tetragonal P42/nmc HfO2 (lattice-matched to the polar phase's (011) plane under 0% biaxial strain, in its own preferred orientation by energy) was studied in LDA (remark: not checked against measurements), where its ⟨ε∞⟩ equals 5.19.
the reaction Ti(N(CH3)2)2(NH)Cl* → Ti(N(CH3)2)2(NH)* + Cl* on N/Ti-terminated TiN(100) was studied in r²SCAN+rVV10//rev-vdW-DF2 (remark: the same calculation in rev-vdW-DF2 missed its lab check), where its transition-state energy relative to the adsorbed reactant equals 1.19 eV.
N_{O} in monoclinic Ga2O3 (minimum-energy configuration at every charge state) was studied in HSE06 (remark: not checked against measurements), where its Ω_rel for q = -1 with EF at the valence-band maximum equals 3.8 Å3, its relaxation volume at charge -1, Fermi level at the bottom of the conduction band equals -3.6 Å3, its rate of change of the formation energy with equibiaxial tensile strain in (001), charge -1, Fermi level at the top of the valence band equals -67 meV/% and its formation energy strain slope, uniaxial tension ∥ [100], q = -1, EF − E_VBM = 0 equals -29 meV/%.
Within rev-vdW-DF2//r²SCAN+rVV10, the removal of one surface atom as MoF4(g) on Mo(110) surface carrying 10.7 adsorbed fluorine atoms per nm², with no termination before adsorption (in-plane supercell area: 0.84 nm2) (remark: not checked against measurements; an upper bound) is found to have a ΔE_rem (minimum over sites found, any ligands supplied by the surface) of 6.17 eV.
A full inhibitor layer of acetylacetone (enol) (bound by Hacac → C5H7O2* + H*) on amorphous WO3 with 4.1 OH per nm² (a model of tungsten's native oxide) (1.46 nm² cell, 0.7 molecules per nm²) was studied in r²SCAN+rVV10 (remark: one more molecule would fit; one patch of a glass that a learned potential made; this layer may not form), where its highest occupied level of the slab relative to vacuum equals -6.72 eV and its vacuum-referenced conduction band minimum (CBM) of the slab equals -4.47 eV.
The reaction Hf(CH3)* + F* + CH4(g) → Hf(CH3)2* + HF(g) at the added Hf atom (originally bonded to 6 F) on HfF4(100) with an extra HfF4 formula unit (in-plane supercell area: 1.52 nm2) was studied in HSE06-D3(BJ)//r²SCAN+rVV10 (remark: not checked against measurements), where its reaction energy of ligand uptake equals 2.46 eV.
Within optB88-vdW on rev-vdW-DF2 geometries, an ordered monolayer of the alcohol C18H38O (R-OH → RO* + ½ H2, R = octadecyl) on bare Cu(111) (5.21 molecules per nm², 2 per cell) (remark: this kind of calculation missed its lab check; such changes were mostly too negative; noisy by about 0.05 eV) is found to have a work function difference (coated minus uncoated) of -1.46 eV.
an isolated pair of neutral Ca and Nb atoms (lowest electronic state found) was studied in scalar-relativistic r²SCAN, where its energy separation of the two lowest-lying electronic configurations found at an internuclear distance of 0.25 Å equals 0.04 eV, its energy separation of the two lowest-lying electronic configurations found at an internuclear distance of 0.35 Å equals 0.25 eV, its energy separation of the two lowest-lying electronic configurations found at an internuclear distance of 0.45 Å equals 0.56 eV, its energy separation of the two lowest-lying electronic configurations found at an internuclear distance of 0.5 Å equals 0.64 eV, its energy separation of the two lowest-lying electronic configurations found at an internuclear distance of 0.8 Å equals 0.39 eV and its energy separation of the two lowest-lying electronic configurations found at an internuclear distance of 1 Å equals 0.76 eV.
Within transition-state theory on ωB97M(2)//PBE0-D3(BJ), the gas-phase reaction W(NMe2)5 → WH(NMe2)4 + MeN=CH2 (remark: not checked against measurements; the saddle lies below the separated products) is found to have a decadic logarithm of k∞ in s⁻¹ at a temperature of 200 °C of -0.8, a decadic logarithm of k∞ in s⁻¹ at a temperature of 300 °C of 1.7 and a decadic logarithm of k∞ in s⁻¹ at a temperature of 400 °C of 3.5.
A C atom (in C4H9Cl2HfO; bonded to 3 H and C; one of 3 alike) of the adsorbed product of the step O-HfCl3* + tBuOH → O-HfCl2(OtBu)* + HCl (earlier: HfCl4 binds at O-H and loses Cl as HCl) on α-cristobalite SiO2(101) with 4.9 single silanols per nm² (coverage 0.61 per nm²) was studied in r²SCAN on r²SCAN+rVV10 geometries (remark: the product may have lower forms), where its ground-state Bader charge of C equals -0.01 e, its QTAIM charge of C in the presence of the core hole, including the hole's charge equals -1.08 e, its number of electrons gained by the adsorbate on core-hole formation from Bader analysis, which overestimates the charge transfer equals 0.08 and its peak-to-peak variation of the initial-state carbon 1s shift among like atoms equals 0.34 eV.
Within HSE06, the Al_{C}–B_{C} complex in cubic diamond (C) (minimum-energy configuration at every charge state) is found to have a minimum principal component of the elastic dipole tensor, charge state +1, Fermi level at the valence band maximum (positive for expansion) of 21.3 eV, a median eigenvalue of Pij for q = +1 and EF = Ev (positive = lattice expansion) of 30.8 eV and a most positive principal value of the elastic dipole tensor for charge state +1, Fermi level pinned at the VBM (positive for an expansive defect) of 39.2 eV.
hexagonal MoP in P-6m2, #187 (WC-type phase, stretched in the [2-1-10] direction under uniaxial stress conditions) was studied in RPBE, where its tensile Cauchy stress σ at a strain of 1% equals 2.60 GPa, its tensile Cauchy stress σ at a strain of 2.5% equals 6.17 GPa, its tensile Cauchy stress σ at a strain of 5% equals 11.3 GPa, its tensile Cauchy stress σ at a strain of 7.5% equals 15.5 GPa, its tensile Cauchy stress σ at a strain of 10% equals 18.7 GPa and its tensile Cauchy stress σ at a strain of 12.5% equals 20.6 GPa.
the formation of Br⁻ and neutral AlBr2(py) by DEA to AlBr3(py) in the gas phase (py: pyridine) was studied in B2GP-PLYP-D3(BJ)//ωB97X-D3(BJ) (remark: not checked against measurements), where its Eth (thermochemical, 0 K) equals 1.35 eV.
Within transition-state theory on rev-vdW-DF2//r²SCAN+rVV10, the reaction In (adatom) + Si (top layer) → In (top layer) + Si (adatom) (an adatom's exchange into the top layer) on clean Si(001)-(2×1) under −1.5% biaxial strain (2.29 nm² simulation cell) (remark: not checked against measurements) is found to have a log10 of k in 1/s for the activated step at a temperature of 400 °C of -0.1, a log10 of k in 1/s for the activated step at a temperature of 600 °C of 2.8, a log10 of k in 1/s for the activated step at a temperature of 800 °C of 4.6 and a log10 of k in 1/s for the activated step at a temperature of 1000 °C of 5.9.
Within r2SCAN, an O atom (bonded to 1 In and 3 Zn; 2.51 Å from the defect) at an O vacancy (charge 0; the missing O was bonded to 2 In and 3 Zn; nearest metals Zn at 2.0 Å, In at 2.0 Å, Zn at 2.1 Å, In at 2.2 Å and Zn at 2.5 Å) in a-InZnO (In:Zn = 1:2) (remark: not checked against measurements; a learned potential made the glass; it may ionize in a larger cell; with the core hole its sign may differ) is found to have a ΔEB(O 1s, initial state) with respect to the pristine-film O average of 0.55 eV and an initial-state ΔBE(O 1s) vs. the same atom without the defect of 0.19 eV.
A Zn atom (bonded to 4 O; 2.96 Å from the defect) at an O vacancy (charge 0; the missing O was bonded to 1 In and 2 Zn; nearest metals Zn at 1.6 Å, Zn at 1.7 Å, In at 1.9 Å, Zn at 3.0 Å and Zn at 3.0 Å) in amorphous indium gallium zinc oxide with an atomic ratio of In:Ga:Zn = 1:3:6 was studied in r2SCAN (remark: not checked against measurements; a learned potential made the glass; with the core hole its sign may differ), where its ΔEB(Zn 1s, initial state) with respect to the pristine-film Zn average equals -0.01 eV and its initial-state ΔBE(Zn 1s) vs. the same atom without the defect equals 0.12 eV.
Within HSE06, Te_{Si} in diamond cubic Si (spin state with total moment 1 μB for defect charge +1 and 0 μB for defect charge 0) is found to have an ε(+1/0) − Ev of 1.01 eV and an Ec − ε(+1/0) of 0.13 eV. Experiment gives Si (Fd-3m) a defect level below the conduction band of 198.8 meV (for Te, neutral substitutional donor, ground state 1s(A1)) and a defect level below the conduction band of 198.8 meV (for Te, donor, optical ionisation energy).
An O atom (bonded to 3 In and 1 Ga; 3.61 Å from the defect) at an O vacancy holding one H (charge -1; as H on metal; the missing O was bonded to 3 In; nearest metals In at 1.8 Å, In at 1.9 Å, In at 2.1 Å, Ga at 3.5 Å and In at 3.7 Å) in amorphous indium gallium zinc oxide with an atomic ratio of In:Ga:Zn = 3:1:1 was studied in r2SCAN (remark: not checked against measurements; a learned potential made the glass; it may ionize in a larger cell; metals trap two of the electrons, and in HSE06 such forms are almost never as stable as charge +1; without the cell's charged background, about 0.2 eV higher per unit of positive charge; with the core hole its sign may differ), where its ΔEB(O 1s, initial state) with respect to the pristine-film O average equals 0.13 eV and its initial-state ΔBE(O 1s) vs. the same atom without the defect equals -0.17 eV.
Within PBEsol (partly with r²SCAN force constants) + T-matrix and Boltzmann transport, H_{i} in diamond-cubic Ge (q = -1, no scattering by free electrons or holes) (remark: the same calculation in r2SCAN missed its lab check on dopants that give free carriers; from a small supercell, whose images affect the defect strongly; the host's gap nearly or wholly closes in this functional; sensitive to a small gap between the defect's levels) is found to have a defect density threshold for 10% suppression of κph at T = 300 K of 2.4e+19 cm^-3 and a defect density threshold for 50% suppression of κph at T = 300 K of 4.8e+20 cm^-3.
Within r²SCAN ΔSCF on HSE06 geometries, a Si atom (bonded to 4 O at 1.60 to 1.63 Å; 6.0 Å into the amorphous SiO2 from the interface) in a stack of amorphous SiO2 on (-201) β-Ga2O3 (remark: atoms' shifts narrowly missed their lab check; one small model of the interface; the frozen core made Si's shifts 12% too large in test molecules) is found to have a silicon 2p binding energy minus its average over the interior of the amorphous SiO2 layer of -0.12 eV.
Within HSE06, Ru_{Ge} in rutile GeO2 in P42/mnm, #136 (minimum-energy configuration at every charge state) (remark: not checked against measurements) is found to have a relaxation volume in charge state 0 of 3.8 Å3.
the gas-phase dissociation PCl2(NEtMe)⁺ → PCl(NEtMe) + Cl⁺ was studied in ωB97M-V//ωB97X-D3(BJ) (remark: not checked against measurements; the ion is at best metastable), where its ΔE_diss(0 K) equals 8.01 eV.
Within HSE06-D3(BJ)//r²SCAN+rVV10, the reaction Zn* + 2 F* + 2 HNMe2(g) → Zn vacancy + Zn(NMe2)2(g) + 2 HF(g) at a top Zn atom (originally bonded to 4 F and 1 O) on fluorinated wurtzite ZnO(10-10) with 11.9 F/nm² (in-plane supercell area: 1.34 nm2) (remark: r2SCAN+rVV10 missed its lab check on which materials etch; the last uptake includes an O atom's return to its site; the surface is metastable, as it has a lower form) is found to have an overall reaction energy per removed atom of 3.78 eV.
the Σ3 (55-1)/(117)[1-10] asymmetric tilt grain boundary of CsCl-structured RuAl was studied in PBEsol + Landauer transport (remark: the same calculation in r2SCAN missed its lab check on pure metals' clean boundaries), where its resistance-area product equals 1.45 fΩ m², its ⟨R⟩ for electrons impinging from the (55-1) grain equals 66.8 %, its ⟨R⟩ for electrons impinging from the (117) grain equals 64.7 % and its area-normalised Landauer conductance, G/A equals 0.4551 ×10¹⁵ S/m².